Computed values

Within r²SCAN+rVV10, NiSBr (Pmmn, no. 59) is found to have an electrons per atom (filled shells, Ni 3d) of 8.5, a band centre from the Fermi level (filled shells, Ni 3d) of -2.78 eV, an electrons per atom (filled shells, S 3p) of 4.5, a band centre from the Fermi level (filled shells, S 3p) of -4.09 eV, an electrons per atom (filled shells, Br 4p) of 5.3 and a band centre from the Fermi level (filled shells, Br 4p) of -3.37 eV.

Within r²SCAN+rVV10, C13H15ClN2O4 (P-1) is found to have an electrons per atom (filled shells, N 2p) of 3.2, a band centre from the valence band top (filled shells, N 2p) of -5.93 eV, an electrons per atom (filled shells, Cl 3p) of 5.1 and a band centre from the valence band top (filled shells, Cl 3p) of -3.35 eV.

Co4RhPd (F-43m) was studied in r²SCAN, where its electrons per atom (filled shells, Co 3d) equals 7.7, its band centre from the Fermi level (filled shells, Co 3d) equals -3.27 eV, its electrons per atom (filled shells, Rh 4d) equals 8.4, its band centre from the Fermi level (filled shells, Rh 4d) equals -2.73 eV, its electrons per atom (filled shells, Pd 4d) equals 9.3 and its band centre from the Fermi level (filled shells, Pd 4d) equals -3.41 eV.

La3GaSn6 (Cmmm, no. 65) was studied in r²SCAN, where its electrons per atom (filled shells, La 5d) equals 2.3, its band centre from the Fermi level (filled shells, La 5d) equals -2.26 eV, its electrons per atom (filled shells, La 4f) equals 0.2, its band centre from the Fermi level (filled shells, La 4f) equals -1.21 eV, its electrons per atom (filled shells, Ga 4s) equals 1.4 and its band centre from the Fermi level (filled shells, Ga 4s) equals -5.38 eV.

Pd2CuGa (P4/mmm, no. 123) was studied in r²SCAN, where its electrons per atom (filled shells, Ga 4p) equals 2.1 and its band centre from the Fermi level (filled shells, Ga 4p) equals -4.31 eV.

RbCeZn2Br8 (R-3, no. 148) was studied in r²SCAN+U, where its electrons per atom (filled shells, Rb 4p) equals 6.0, its band centre from the valence band top (filled shells, Rb 4p) equals -9.99 eV, its electrons per atom (filled shells, Ce 5d) equals 1.5, its electrons per atom (filled shells, Ce 4f) equals 1.2, its band centre from the valence band top (filled shells, Ce 4f) equals -0.10 eV and its electrons per atom (filled shells, Zn 3d) equals 10.

Tl2SeO4 (P212121, no. 19) was studied in r²SCAN, where its electrons per atom (filled shells, O 2p) equals 4.8 and its band centre from the valence band top (filled shells, O 2p) equals -2.32 eV.

Within r²SCAN, Mg2Rh2Ga (P4/mbm, no. 127) is found to have an electrons per atom (filled shells, Rh 4d) of 8.7, a band centre from the Fermi level (filled shells, Rh 4d) of -2.65 eV, an electrons per atom (filled shells, Ga 4s) of 1.3, a band centre from the Fermi level (filled shells, Ga 4s) of -7.13 eV, an electrons per atom (filled shells, Ga 4p) of 2.5 and a band centre from the Fermi level (filled shells, Ga 4p) of -3.51 eV.

Within r²SCAN, BaGaIrO6 (P312) is found to have an electrons per atom (filled shells, Ba 5p) of 5.9, a band centre from the valence band top (filled shells, Ba 5p) of -10.81 eV, an electrons per atom (filled shells, Ga 4s) of 0.5, a band centre from the valence band top (filled shells, Ga 4s) of -5.65 eV, an electrons per atom (filled shells, Ga 4p) of 0.7 and a band centre from the valence band top (filled shells, Ga 4p) of -4.24 eV.

Within r²SCAN, Pd5InSn (P4/mmm, no. 123) is found to have an electrons per atom (filled shells, Sn 5s) of 1.4, a band centre from the Fermi level (filled shells, Sn 5s) of -7.79 eV, an electrons per atom (filled shells, Sn 5p) of 2.5 and a band centre from the Fermi level (filled shells, Sn 5p) of -3.22 eV.

Within r²SCAN, AmP3O9 (C2221, no. 20) is found to have an electrons per atom (filled shells, Am 6d) of 1.1, a band centre from the valence band top (filled shells, Am 6d) of -5.42 eV, an electrons per atom (filled shells, Am 5f) of 6.1, a band centre from the valence band top (filled shells, Am 5f) of -0.45 eV, an electrons per atom (filled shells, P 3p) of 1.0 and a band centre from the valence band top (filled shells, P 3p) of -7.13 eV.

Within r²SCAN, BaAl2O4 (P212121, no. 19) is found to have an electrons per atom (filled shells, Ba 5p) of 5.9, a band centre from the valence band top (filled shells, Ba 5p) of -10.35 eV, an electrons per atom (filled shells, Al 3p) of 0.7, a band centre from the valence band top (filled shells, Al 3p) of -2.83 eV, an electrons per atom (filled shells, O 2p) of 5.3 and a band centre from the valence band top (filled shells, O 2p) of -1.80 eV.